r2SCAN-L run on Zr6AuSn in Pm-3, Cd substituting for Sn, 1 in 4 (remark: doubtful: it includes the strain energy of another functional's geometry) finished: substitution energy E_sub = 1.24 eV
GGA-PBEsol run on hexagonal PtY2Si3 in P6/mmm, Cu-for-Pt substitution, sublattice concentration 1/4 finished: substitution energy E_sub = 1.66 eV
GGA-PBEsol run on triclinic RhSi3As2 in P1, Pd-for-Rh substitution (site 2 of 2), sublattice concentration 1/6 finished: substitution energy E_sub = 0.92 eV
r²SCAN run on rhombohedral ordered Sn0.5Ge0.5 in R-3m, Si-for-Sn substitution (next to 4 Ge), sublattice concentration 1/16 finished: substitution energy E_sub = 0.29 eV
r2SCAN+rVV10 run on cubic Cr23C6 in Fm-3m, Au-for-Cr substitution (4-fold site), sublattice concentration 1/23 finished: substitution energy E_sub = 0.86 eV
GGA-PBEsol run on Hf2V3Pt in R-3m, Zn substituting for Pt, 1 in 4 finished: substitution energy E_sub = 2.36 eV
PET-OMat-S (machine-learned potential) run on triclinic Zn5CdS2Se4 in P1, In-for-Zn substitution (site 5 of 5), sublattice concentration 1/10 finished: substitution energy E_sub = 1.04 eV
rVV10 run on trigonal Al3Ga5Se4S4 in P3m1, Sb-for-S substitution (site 1 of 4), sublattice concentration 1/12 finished: substitution energy E_sub = 2.76 eV
rMS-RPBEl run on triclinic ScSbSe2Te in P1, Br-for-Te substitution (next to 2 Sb and 1 Sc), sublattice concentration 1/6 (remark: doubtful: it includes the strain energy of another functional's geometry) finished: substitution energy E_sub = 0.42 eV
PET-OMAD-S (machine-learned potential) run on monoclinic TiHfSe3Te in P21/m, Ta-for-Ti substitution, sublattice concentration 1/4 (remark: doubtful: it includes the strain energy of another functional's geometry) finished: substitution energy E_sub = 1.00 eV
SCAN+rVV10 run on monoclinic Sn2Zn2PAs3 in C2, Si-for-P substitution, sublattice concentration 1/4 (remark: doubtful: it includes the strain energy of another functional's geometry) finished: substitution energy E_sub = 1.38 eV
r2SCAN+D3(BJ)-ATM run on tetragonal PdRb3F5 in P4/mbm, Br-for-F substitution (next to 4 Rb), sublattice concentration 1/20 finished: substitution energy E_sub = 2.13 eV
HSE run on trigonal Ti2WC2Si in P3m1, Mn-for-Ti substitution (site 3 of 4), sublattice concentration 1/16 (remark: doubtful: the cells may differ in a second way, such as a distortion that only some of them made, so their differences needn't come from the stated change) finished: substitution energy E_sub = 2.53 eV
r²SCAN run on orthorhombic NiRh4Sr2Sb3 in C222, Pt-for-Rh substitution (site 2 of 3), sublattice concentration 1/12 finished: substitution energy E_sub = 0.13 eV
SevenNet-l3i5 (machine-learned potential) run on Cu2CdSiS4 in Pmn21, Sb substituting for Si, 1 in 4 finished: substitution energy E_sub = 1.97 eV
GGA-PBEsol run on zincblende GaP, Cl-for-P substitution, sublattice concentration 1/16 finished: substitution energy E_sub = 1.93 eV